{"formula": "Si(001)-(2×1) slab with the remaining surface sites passivated by hydrogen", "case": "band of the antisymmetric Si-H stretch of SiH3 bonded to Si (mixed with the antisymmetric Si-H stretch of SiH3 bonded to C; one mode per cell) at the reacting site after the step Si2H6(g) → SiH3* + SiH3* (at the two atoms of one dimer (bare Si and bare C)), 2.4 nm² cell", "xc": "rev-vdW-DF2", "remark": "the product may have lower forms", "mean bond length ⟨r⟩ of the stretching bonds [angstrom]": 1.496}
{"formula": "elementary step RhO(hfac)* → hfac* + RhO* over Rh(100)", "case": "hfac: hexafluoroacetylacetonate", "xc": "r2SCAN+rVV10//rev-vdW-DF2", "remark": "the same calculation in rev-vdW-DF2 missed its lab check; an earlier saddle may be higher", "activation energy from the adsorbed reactant [eV]": 0.55}
{"formula": "ZnF2(110) with an extra ZnF2 formula unit", "case": "reaction Zn(PMe3)2* + 2 F* → ZnF2(PMe3)2(g) at the added Zn atom (originally bonded to 5 F), 1.65 nm² cell", "xc": "r2SCAN+rVV10", "remark": "not checked against measurements; a state may be metastable", "energy required for desorption of the etch product [eV]": 3.55}
{"formula": "SiO2 (amorphous, surface OH: 4.1 nm⁻²)", "case": "band of the N-C stretch of CH2 bonded to C and N (mixed with the N-C stretch of CH3 bonded to N; C-C stretch of CH3 bonded to C; the 2nd highest in wavenumber of 3 such; one mode per cell) at the reacting site before the step O-H* + O-Hf(NEtMe)3* → (O)2Hf(NEtMe)2* + HNEtMe (earlier: Hf(NEtMe)4 binds at O-H and loses NEtMe as HNEtMe), 1.5 nm² cell", "xc": "r2SCAN+rVV10", "remark": "such values missed their lab check in r2SCAN+rVV10; one small patch, and a learned potential made the glass", "wave number (harmonic) [cm^-1]": 1129}
{"formula": "Si-Si cleavage reaction between F⁻(aq) and the Si(SiH3)(OH)2-SiH3 cluster model of silicon", "case": "1 further explicit water, etchant at 1 mol/L, associative path", "xc": "DLPNO-CCSD(T)/CBS//B3LYP-D4 plus ωB97M-V/SMD solvation", "remark": "this method missed its lab check; the change with temperature is unreliable; with so few waters the barrier may be far off", "decadic logarithm of the Eyring–Polanyi rate per bond in s⁻¹ at 80 °C with etchant at 1 mol dm⁻³": 9.6}
{"formula": "isolated copper adatom on the (111) surface of platinum subjected to 1.5% tensile biaxial strain", "xc": "r2SCAN+rVV10", "remark": "not checked against measurements; the slab's magnetism may be an artefact", "E_a for hopping along the fast-diffusion direction [eV]": 0.204}
{"formula": "pristine NiSi(010) in the Pnma setting with b as the smallest lattice parameter", "case": "F atom (in F2S; bonded to S; F-S 1.62 Å) of reacted SF4 (split into F2S (on Ni) and 2 × F (on Si)), coverage 0.89 per nm²", "xc": "r2SCAN+rVV10", "remark": "the thin slab distorts; the surface is metastable, as it has a lower form; other products may be lower", "vertical position with respect to the top non-H surface atom prior to adsorption [angstrom]": 2.7}
{"formula": "InGaZnO4", "sg": "P2/m", "case": "Hf–vacancy complex (Hf_{In}–V_{Ga}), with its cations ordered, on the In site with 6 O neighbours at a mean 2.19 Å, net spin 1 μB at charge +1 and 2 μB at charge 0, in a metastable form at charge +1", "xc": "HISS", "remark": "may be a broken-symmetry spin state; one charge is never the lowest (negative U); such values missed their lab check", "vertical optical emission energy, conduction band to defect, charge +1 before capture [eV]": 1.75, "vertical excitation energy from the VBM to the defect level, initial charge state +1 [eV]": 2.29}
{"formula": "interstitial H near the interface of amorphous Al2O3 on ZnO(11-20)", "case": "1.9 Å into the amorphous Al2O3 from interface 1, bonded to 1 O at charge +1, bonded to 1 Al at charge -1", "xc": "HSE06", "remark": "one site in one model; one charge is only metastable; this method missed its lab check", "(+1/-1) charge transition level above the VBM of amorphous Al2O3 [eV]": 3.42, "energy from the +1/-1 transition level up to the amorphous Al2O3 CBM [eV]": 2.01}
{"formula": "(0001)-oriented α-Al2O3 with its surface hydroxylated to 15.3 bridging OH per nm²", "case": "C atom (in a molecule with no bond to the surface; bonded to 3 H and Si; one of 3 alike) of intact adsorbed SiMe3(NEt2), coverage 0.73 per nm²", "xc": "r2SCAN+rVV10", "C-H bond distance [angstrom]": 1.09, "C-Si bond distance [angstrom]": 1.88, "vertical position with respect to the top non-H surface atom prior to adsorption [angstrom]": 5.6}
{"formula": "missing Al atom with 2 H atoms added, near the boundary of amorphous Al2O3 on amorphous InGaZnO4", "case": "1.8 Å into the amorphous Al2O3 from interface 1", "xc": "TASK", "remark": "one site in one model; shallow levels aren't counted", "stable charge q between the valence and conduction band edges of a-InGaZnO4 [e]": -1}
{"formula": "uncovered (110) surface of SnO2 with the rutile structure", "case": "ordered monolayer of the thiol C11H22S (R-SH → RS* + H*, R = undec-10-enyl, H* on a surface anion), 3.11 molecules per nm², 2 per cell", "xc": "optB88-vdW on rev-vdW-DF2 geometries", "remark": "not checked against measurements; sensitive to the slab's thickness", "SAM formation energy per molecule vs the unfunctionalized surface and gas-phase precursor (negative if exothermic) [eV]": -3.01}